## α-cristobalite SiO₂(101) surface with 4.9 single silanol groups per nm², band of the bend of OH bonded to Si (mixed with the Si-O stretch of OH bonded to Si; 2 modes per cell) at the reacting site before the step O-HfBr3* + NH3 → O-HfBr2(NH2)* + HBr (earlier: HfBr4 binds at O-H and loses Br as HBr), computational cell 1.6 nm² in area
r²SCAN+rVV10 results
proportion of the band due to the named motion: 68 %